## amorphous InGaZnO4 of low density (5.24 g/cm³), O atom (neighbours Ga at 1.79 Å (which has 4 O), Ga at 1.82 Å (3 O), Zn at 1.96 Å (4 O); 2.84 Å from the defect) at an O vacancy (charge +1; the missing O was bonded to 1 Ga and 2 Zn; nearest metals Ga at 1.9 Å, Zn at 2.3 Å, Zn at 2.3 Å, Zn at 3.1 Å and In at 3.7 Å)
LAK on r2SCAN geometries results
remark: a learned potential made the glass; this form is never the stable one in HSE06
net s spin on the atom (in its PAW sphere): 0.008 electrons
net p spin on the atom (in its PAW sphere): 0.055 electrons